Calculated properties

compound  case  method  remark  equilibrium charge state with E_F = E_VBM of In0.5Ga0.5As [e]  charge state with the lowest formation energy for E_F at the CBM of In0.5Ga0.5As [e]
As DB (AsGaIn back-bonded) near Al2O3/In0.5Ga0.5As(001) with As termination  1.3 Å into the In0.5Ga0.5As from interface 2, the lower As-terminated (001) face of In0.5Ga0.5As against Al2O3  HISS  one site in one model; shallow levels aren't counted; the defect moves or rebonds away from this site  1  -1